DFT results

[r2SCAN] cubic TiAl3, Li dopant on an Al site (Li_Al), 1/24 substitution: a = 3.954 Å, mean dopant–neighbour distance over the 12 closest atoms = 2.786 Å, volume change per atom = -0.148 %
[r2SCAN+D3(BJ)] BiInSb2Te6 (Cm): a = 7.457 Å, b-axis lattice constant = 4.305 Å, c-axis lattice parameter = 20.69 Å
[HSE06+D3] SiSbSe3 (R-3): a = 6.678 Å, c-axis lattice parameter = 20.77 Å, mass per unit volume = 4.805 g/cm³, avg. NN distance r_NN = 2.402 Å, average interlayer spacing = 6.922 Å
[HSE06+D3] YBiO2I2 (P4mm): a = 3.938 Å, c-axis lattice parameter = 9.443 Å, mass per unit volume = 6.619 g/cm³, avg. NN distance r_NN = 2.628 Å, average interlayer spacing = 9.443 Å
[r2SCAN] MgZr6N (P-1): a = 5.280 Å, b-axis lattice constant = 5.853 Å, c-axis lattice parameter = 5.938 Å
[r2SCAN] TaNbCo5Ni (P4/mmm): a = 3.630 Å, c-axis lattice parameter = 7.115 Å
[r2SCAN] IrPdGe2 (Pmn21): a = 3.637 Å, b-axis lattice constant = 5.569 Å, c-axis lattice parameter = 6.233 Å, mass per unit volume = 11.68 g/cm³, avg. NN distance r_NN = 2.463 Å, mean interatomic distance between iridium and its 10 nearest neighbouring atoms = 2.713 Å
[r2SCAN] ZrAuGaSn (Pmmm), Zn dopant on a Ga site (Zn_Ga), 1/8 substitution: a = 4.068 Å, b-axis lattice constant = 4.271 Å, c-axis lattice parameter = 4.431 Å, mean dopant–neighbour distance over the 12 closest atoms = 2.978 Å, volume change per atom = -0.183 %
[r2SCAN] V6IrGe (Pm-3): a = 4.748 Å
[r2SCAN] Y2Si3 (C2/m): a = 7.145 Å, b-axis lattice constant = 8.496 Å, c-axis lattice parameter = 3.908 Å, mass per unit volume = 4.383 g/cm³, avg. NN distance r_NN = 2.681 Å, mean interatomic distance between silicon and its 8 nearest neighbouring atoms = 2.829 Å
[r2SCAN] Mg5Sb (Cmmm), Sn dopant on a Mg site (Sn_Mg) (site 2 of 3), 1/30 substitution: a = 4.368 Å, b-axis lattice constant = 14.08 Å, c-axis lattice parameter = 4.432 Å, mean dopant–neighbour distance over the 12 closest atoms = 3.234 Å, volume change per atom = 0.657 %
[r2SCAN] BaAl4 (I4/mmm), K dopant on a Ba site (K_Ba), 11.1% K doping: a = 4.545 Å, c-axis lattice parameter = 11.36 Å, mean dopant–neighbour distance over the 16 closest atoms = 3.548 Å, volume change per atom = -0.376 %
[r2SCAN] Cd2OS (I-42d), P dopant on a S site (P_S), 25% P doping: a = 5.564 Å, c-axis lattice parameter = 10.61 Å, mean dopant–neighbour distance over the 4 closest atoms = 2.532 Å, volume change per atom = 0.320 %
[PBEsol] NpAl2 (Fd-3m), Sr substituting for Np, 25% Sr: a = 7.790 Å, mean dopant–neighbour distance over the 16 closest atoms = 3.305 Å, volume change per atom = 5.446 %
[r2SCAN] rock-salt VN (Fm-3m): a = 4.100 Å, mass per unit volume = 6.260 g/cm³, avg. NN distance r_NN = 2.050 Å, mean interatomic distance between vanadium and its 6 nearest neighbouring atoms = 2.050 Å [measured: a = 4.126 Å (cubic face-centred (γ), X-ray diffraction), density 6.102 g/cm³ (B1 rock-salt, calculated from X-ray lattice constant)]
[HSE06] TlHF2 (I4/mcm): a = 5.962 Å, c-axis lattice parameter = 7.308 Å, mass per unit volume = 6.224 g/cm³, avg. NN distance r_NN = 1.589 Å, minimum distance between any two atoms = 1.134 Å